Computed values

Q: What does r2SCAN give for ZnBaH4 (space group I41/amd, #141)?
A: The CBM effective mass is 0.45 mₑ.

Task: estimate the r²SCAN+rVV10 result for In3Te4 (space group C2/m, #12).
Answer: formation enthalpy -0.4 eV atom⁻¹

Task: estimate the r²SCAN+rVV10 result for UNa2Sb2S6 (space group C2/m, #12).
Answer: nearest-neighbour bond length d(U–S) 2.67 Å, nearest-neighbour bond length d(Sb–S) 2.68 Å and nearest-neighbour bond length d(Na–S) 2.88 Å

Task: estimate the r²SCAN+rVV10 result for MnNiSe4 (space group P2/m, #10).
Answer: partial DOS of Ni 3d states at EF per eV and Ni atom 0.32, partial DOS of Mn 3d states at EF per eV and Mn atom 0.23 and partial DOS of Se 4p states at EF per eV and Se atom 0.30

Task: estimate the r²SCAN+U result for NpAc3O7 (space group Cmcm, #63).
Answer: number of electrons in occupied 5f states per Np atom 3.6, occupied Np 5f band centre relative to the VBM -1.65 eV, number of electrons in occupied 2p states per O atom 4.6 and occupied O 2p band centre relative to the VBM -2.73 eV

Q: What does r2SCAN give for RhRuMgSb (space group F-43m, #216)?
A: The unscreened Drude plasma frequency ħω_p is 3.48 eV, the position of the lowest plasmon resonance is 17.90 eV, the solar absorptance of an opaque sample is 49 %, the visible light transmission (VLT) through a 10 nm film is 25 % and the ⟨ε2^inter⟩ (800–2500 nm) is 24.

Q: What does r2SCAN give for Co3Ga16 (space group Ccce)?
A: The nearest-neighbour bond length d(Co–Ga) is 2.32 Å and the shortest Ga–Ga distance is 2.57 Å.

Q: What does HSE06 give for AuCaF6 (space group P-1, #2)?
A: The calculated lowest direct bandgap is 2.52 eV and the calculated Eg (with SOC) is 2.46 eV.

Q: What does r2SCAN give for MnFe3 (space group P4/mmm)?
A: The maximum spin moment within an atomic sphere is 3.18 Bohr magnetons.

Task: estimate the r2SCAN result for Sr2Na2TeO6 (space group C2/m, #12).
Answer: Sr NQCC (absolute value) 69.3 MHz, highest-frequency Sr NQR line 11.4 MHz, Te-site Vzz 1.76 ×10²¹ V/m² and EFG asymmetry parameter η at the Te site 0.28

Task: estimate the r²SCAN+rVV10 shifted to the HSE06 gap result for AmNa2Cl6 (space group P42/mnm, #136).
Answer: refractive index in the long-wavelength limit 1.82, electronic dielectric constant 3.31, n at 589 nm 1.92, Δn (long-wavelength limit) 0.068, 589 nm birefringence 0.183 and direct absorption onset at α = 1 μm⁻¹ 1.93 eV

Q: What does r²SCAN+rVV10 give for GaSiSe (space group R-3m, #166)?
A: The Ga-site Vzz is -8.75 ×10²¹ V/m², the EFG asymmetry parameter η at the Ga site is 0.00, the Ga NQCC (absolute value) is 36.2 MHz, the highest-frequency Ga NQR line is 18.1 MHz, the Si-site Vzz is 0.31 ×10²¹ V/m² and the EFG asymmetry parameter η at the Si site is 0.00.

Task: estimate the r²SCAN+U+rVV10 result for FeCoCl4 (space group P-42c, #112).
Answer: volume magnetization μ0M 0.079 T

Q: What does r²SCAN+U give for TlCoGaF6 (space group C2)?
A: The electron effective mass mn* (density of states) is 30 mₑ, the effective density of states in the conduction band at 300 K is 4.1e+21 per cm³, the CB1–CB2 separation within the CBM spin channel is 0.57 eV, the energy separation to the opposite-spin conduction band minimum is 0.44 eV, the hole effective mass is 33 mₑ and the effective hole mass for density of states calculations is 18 mₑ.

Q: What does r²SCAN shifted to the HSE06 gap give for NbAgCs2O4 (space group I-4, #82)?
A: The refractive index in the long-wavelength limit is 1.83, the electronic dielectric constant is 3.36, the n at 589 nm is 1.87, the Δn (long-wavelength limit) is 0.016, the 589 nm birefringence is 0.018 and the Abbe number Vd is 36.

Task: estimate the r2SCAN result for RhY4SeS2 (space group P2/m, #10).
Answer: R(450 nm) 36 %, R(550 nm) 36 %, R(633 nm) 28 % and R(650 nm) 26 %